First-principles data

1. SnNi8Ca3 [R3m]: r²SCAN computed band gap with spin-orbit coupling 0.00 eV
2. Au4PtMg2 [I4/mmm]: r²SCAN computed band gap with spin-orbit coupling 0.00 eV
3. Ba3Sb2O7 [I4/mmm]: HSE computed band gap with spin-orbit coupling 0.00 eV
4. Ni4Yb5Ge10 [P4/mbm]: r²SCAN computed band gap with spin-orbit coupling 0.00 eV
5. PtRh6Ni2 [C2/m]: r²SCAN computed band gap with spin-orbit coupling 0.00 eV
6. AuMgCa2 [P4/mmm]: r²SCAN computed band gap with spin-orbit coupling 0.00 eV
7. InAgIrLa2 [P21/m]: r²SCAN computed band gap with spin-orbit coupling 0.00 eV
8. SnSc4Te3 [I4/mmm]: r²SCAN+rVV10 computed band gap with spin-orbit coupling 0.00 eV
9. U2La5S12 [C2/m]: r²SCAN+rVV10 computed band gap with spin-orbit coupling 0.00 eV
10. TiNp3Na4S8 [R-3m]: r²SCAN computed band gap with spin-orbit coupling 0.00 eV
11. SnIrMgCa [Cmc21]: r²SCAN computed band gap with spin-orbit coupling 0.00 eV
12. Pu2US5 [Pnma]: r²SCAN computed band gap with spin-orbit coupling 0.00 eV
13. Cu3Ir2Hf4 [P-3m1]: r²SCAN computed band gap with spin-orbit coupling 0.00 eV
14. SnTi4Te8 [R-3m]: r²SCAN+rVV10 computed band gap with spin-orbit coupling 0.00 eV
15. Sn3As2Te6 [P-3]: HSE computed band gap with spin-orbit coupling 0.00 eV
16. Pt2ThKSb2 [P-3m1]: r²SCAN+rVV10 computed band gap with spin-orbit coupling 0.00 eV
17. Mo5Ta [C2/m]: r²SCAN computed band gap with spin-orbit coupling 0.00 eV
18. InPt2Ba5 [I4/mcm]: r²SCAN computed band gap with spin-orbit coupling 0.00 eV
19. La3Pt8Sn3 [C2/m]: r²SCAN computed band gap with spin-orbit coupling 0.00 eV
20. Ir3S8 [R-3]: r²SCAN computed band gap with spin-orbit coupling 0.10 eV
21. AlAuZr2 [Pmmm]: r²SCAN computed band gap with spin-orbit coupling 0.00 eV
22. IrRuLaGe2 [I-4m2]: r²SCAN computed band gap with spin-orbit coupling 0.00 eV
23. Sn2Ni2Sr [C2/m]: r²SCAN computed band gap with spin-orbit coupling 0.00 eV
24. Ba3GaAlSn2 [Imm2]: r²SCAN computed band gap with spin-orbit coupling 0.00 eV
25. SnRh2La4 [Cc]: r²SCAN computed band gap with spin-orbit coupling 0.00 eV
26. SnAu5Y6 [Cmmm]: r²SCAN computed band gap with spin-orbit coupling 0.00 eV
27. SnZn2Au6 [C2/m]: r²SCAN computed band gap with spin-orbit coupling 0.00 eV
28. Ga2AuRh2 [P4/mbm]: r²SCAN computed band gap with spin-orbit coupling 0.00 eV
29. SnMgSc [I4/mmm]: r²SCAN computed band gap with spin-orbit coupling 0.00 eV
30. IrRhCr2 [Cmmm]: r²SCAN computed band gap with spin-orbit coupling 0.00 eV
31. Sn2AlSr2 [Ibam]: r²SCAN computed band gap with spin-orbit coupling 0.00 eV
32. CaRhIrSi2 [I-4m2]: r²SCAN computed band gap with spin-orbit coupling 0.00 eV